Sr3GeO5 (space group P-43m) was studied in AK13, where its theoretical band gap equals 4.90 eV.
NbCu3 (space group Fm-3m) was studied in DFT-PBEsol, where its formation energy equals 0.08 eV/atom.
CoPtCu5 (space group Cm) was studied in DFT (LDA), where its magnetic moment equals 0.22 μB/atom.
Within DFT-PBEsol, Zn3P2O8 (space group P-1, triclinic) (ε_[010] = -0.75%, uniaxial) is found to have a hole mass (harmonic mean over directions) of 1.725 m_e, an energy relative to the unstrained cell of 0.135 meV/atom and a uniaxial stress, positive in tension of -0.520 GPa.